Computed values

| formula | symmetry | system | theory | remark | result |
|---|---|---|---|---|---|
| ordered Mg0.4Hg0.6S | R-3m, No. 166 | - | HSE | - | calculated energy gap 0.00 eV |
| Cd1 Pb3 S2 Se2 | R3m, No. 160 | uniaxial strain ∥ [11-20]: -1.5% | PET-OMAD-S (machine-learned potential) | without LO-TO splitting | top zone-centre optical mode 221 1/cm |